PET-OMat-S (machine-learned potential) run on Pd2CuAu [P4/mmm, #123] finished: volume = 15 Å³ per atom
r²SCAN+rVV10 run on ScTlSnBr6 [P312], -0.75% uniaxial strain along [1-100] finished: volume = 35 Å³ per atom